Simulation summary

r2SCAN+rVV10 run on fluorinated wurtzite ZnO(10-10) with 11.9 F per nm², surface F atom (bonded to 3 Zn; 1.8 Å below the adsorbate-free surface's top heavy atom) beside reacted ClF3 (split into ClF2 (on O and Zn) and F (on Zn)), coverage = 0.75/nm2 (remark: the surface is metastable, as it has a lower form; other products may be lower) finished: length of the shortest fluorine–zinc bond = 1.97 Å, longest F-Zn bond distance = 2.06 Å